{"compound": "glassy InGaZnO4", "system": "In atom (bonded to 6 O; 3.92 Å from the defect) at an O vacancy holding two H (charge +2; as one H on metal and a hydroxyl; the missing O was bonded to 2 Ga and 1 Zn; nearest metals Ga at 1.8 Å, Ga at 1.9 Å, Zn at 2.5 Å, Zn at 3.9 Å and Ga at 3.9 Å)", "method": "r2SCAN", "remark": "not checked against measurements; a learned potential made the glass; without the cell's charged background, about 0.2 eV higher per unit of positive charge; with the core hole its sign may differ", "initial-state In 1s binding-energy shift (relative to its element's mean in the defect-free film) [eV]": 0.47, "initial-state In 1s binding-energy shift (relative to the same atom without the defect) [eV]": 0.16}